Computed values

monoclinic HfSi2 (space group No. 15), Sn dopant on a Si site (next to 4 Hf and 4 Si), 1 out of 20 by vdW-DF2 -> mean density of states in a window of roughly ±0.4 eV centred on EF 0.274 states/eV per atom
Y2GeCl2, Br dopant on a Cl site in a sheet, 1 out of 14 by HSE -> computed largest energy gap near the Fermi level 0.605 eV, computed E_LUMO − E_HOMO 0.605 eV
trigonal CsNa2Bi (space group No. 164), Te dopant on a Bi site, 1 out of 8 by optB86b-vdW (remark: doubtful: it includes the strain energy of another functional's geometry) -> substitution energy E_sub -0.56 eV
hexagonal YAgAl(11-20) (space group No. 187), slab thickness = 4.6 Å by r2SCAN+D3(BJ)-ATM (remark: doubtful: the cells may differ in a second way, such as a distortion that only some of them made, so their differences needn't come from the stated change) -> work function Φ 3.75 eV
ordered Sc0.5Al0.5N, film with its surfaces parallel to the (001) planes, approximately 8 Å thick, {100} in cubic notation, with indium replacing the outermost scandium by optB86b-vdW -> VBM depth below vacuum 3.36 eV
theta-TaN (space group No. 187), P dopant on a N site, 1 out of 18 by GGA-PBEsol -> mean density of states in a window of roughly ±0.4 eV centred on EF 0.067 states/eV per atom
monoclinic TaNb2MoW2 (space group No. 12) by PET-MAD-S 1.6 (machine-learned potential) -> cell volume per atom 16.8 Å³/atom
InGa4BAs6 (space group P-4m2) by r²SCAN -> computed largest energy gap near the Fermi level 0.544 eV, computed E_LUMO − E_HOMO 0.544 eV
orthorhombic YPd3Au4(100) (space group No. 71), slab thickness = 9.9 Å by vdW-DF-cx -> work function Φ 4.43 eV
rhombohedral Sr3ZnPtO6 (space group No. 167), Rh dopant on a Pt site, 1 out of 4 by LDA -> total spin moment ms of the cell 1 μB, largest local magnetic moment (spin contribution) 0.477 μB
tetragonal Cu3AsTe4 (space group No. 121), neutral vacant As site, periodic cell with 32 atoms by GGA-PBEsol -> mean density of states in a window of roughly ±0.4 eV centred on EF 0.551 states/eV per atom
tetragonal Sc2Pt3CuSi4 (space group No. 115) by GGA-PBEsol -> mean density of states in a window of roughly ±0.4 eV centred on EF 0.446 states/eV per atom
tetragonal Ti2NbPd(110) (space group No. 123), slab thickness = 6.7 Å by HSE -> computed energy band gap 0.00 eV
orthorhombic Ca2MgCu4Ga3 (space group No. 21) by r²SCAN -> mean density of states in a window of roughly ±0.4 eV centred on EF 0.442 states/eV per atom
orthorhombic NdCoGe2(001) (space group No. 63), slab thickness = 4.1 Å by GGA-PBEsol -> film thickness t from the outermost nuclear positions 2.819 angstrom, minimum atomic pair distance r_min 2.301 angstrom
tetragonal Co8Cu (space group No. 139), neutral vacant Co site (next to 10 Co and 2 Cu), periodic cell with 27 atoms by r²SCAN -> mean density of states in a window of roughly ±0.4 eV centred on EF 0.765 states/eV per atom, spin polarization near the Fermi level -66.36 %, total spin moment ms of the cell 42.12 μB, largest local magnetic moment (spin contribution) 1.988 μB
cubic TiPdNi4 (space group No. 216), neutral antisite Pd on the Ti sublattice, periodic cell with 24 atoms by GGA-PBEsol -> mean density of states in a window of roughly ±0.4 eV centred on EF 1.198 states/eV per atom
triclinic Ba2CoNiGa4 (space group No. 2) by r²SCAN -> average bond length from Co to its 6 closest atoms 2.456 angstrom
Hf3ZrO (space group Pm-3m), N substituting for O, 1 in 8 by OFR2 -> mean density of states in a window of roughly ±0.4 eV centred on EF 0.743 states/eV per atom
Ruddlesden-Popper Sr3Fe2O6(101), slab thickness = 11.2 Å by r2SCAN+rVV10 (remark: not the ground state) -> magnetic moment 0.88 μ_B/atom
orthorhombic BeGeN2(010) (space group No. 33), slab thickness = 11.8 Å by r2SCAN+rVV10 -> surface energy γ 2.37 J/m^2
monoclinic Mg2La8In(001) (space group No. 12), slab thickness = 15.2 Å by r2SCAN+SOC -> mean density of states in a window of roughly ±0.2 eV centred on EF 1.108 states/eV per atom
monoclinic ordered CoNiSi1.5Ge2.5 (space group No. 8), neutral vacant Ge site (next to 2 Co, 2 Ge, 2 Ni and 5 Si), 36-atom supercell, referenced to the pure elements by PET-OMat-S (machine-learned potential) -> formation energy E_f 1.23 eV
monoclinic ordered Al0.25Ga0.75Te0.5S0.25Se0.25 (space group No. 8) by r2SCAN+D3(BJ) (remark: doubtful: it includes the strain energy of another functional's geometry) -> ΔE_mix vs. P3m1 AlGa3Te3Se and P3m1 AlGa3S3Se 22.27 meV per atom
tetragonal CaCuBi (space group No. 129) by vdW-DF-cx -> mean density of states in a window of roughly ±0.2 eV centred on EF 0.148 states/eV per atom
ZnAl2O4 spinel (space group No. 227), Au dopant on an Al site, 1 out of 16 by r2SCAN+rVV10 (remark: doubtful) -> computed largest energy gap near the Fermi level 1.613 eV
rhombohedral Ti3NbC2N2(11-20) (space group No. 160), slab thickness = 6.1 Å by HSE -> work function Φ 3.53 eV
orthorhombic Mg5Rh6Sn(010) (space group No. 65), slab thickness = 19.7 Å by rMS-RPBEl (remark: doubtful) -> mean density of states in a window of roughly ±0.2 eV centred on EF 0.458 states/eV per atom
tetragonal MnNi14As (space group No. 123), neutral vacant Ni site (site 1 of 5), periodic cell with 32 atoms by PBEsol+DMFT -> largest screened d-shell local moment in the paramagnetic phase 3.502 μB, largest instantaneous d-shell magnetic moment 3.670 μB
monoclinic Ga4Al4N7P (space group No. 8), neutral antisite Ga on the Al sublattice (site 4 of 4), 32-atom supercell, referenced to the pure elements by GGA-PBEsol -> formation energy E_f 1.71 eV
monoclinic Rh4Co(001) (space group No. 12), slab thickness = 11.2 Å by LDA -> magnetic moment 0.40 μ_B/atom
monoclinic FeIr2Ni8(110) (space group No. 12), slab thickness = 6.8 Å by r²SCAN -> mean density of states in a window of roughly ±0.2 eV centred on EF 0.922 states/eV per atom, spin polarization near the Fermi level -55.05 %, largest local magnetic moment (spin contribution) 3.262 μB